Computed values

Formula  Case  Theory  Remark  Nuclear stopping cross-section S_n(E) at E = 592 eV [eV Å²]  Nuclear stopping cross-section S_n(E) at E = 1775 eV [eV Å²]  Nuclear stopping cross-section S_n(E) at E = 5916 eV [eV Å²]  Nuclear stopping cross-section S_n(E) at E = 17749 eV [eV Å²]
isolated neutral K–Ir diatomic system  lowest electronic state found, classical scattering by the repulsive part of the potential, Ir striking K at rest, by laboratory energy  scalar-relativistic r2SCAN  not checked against measurements  688  1320  2460  3850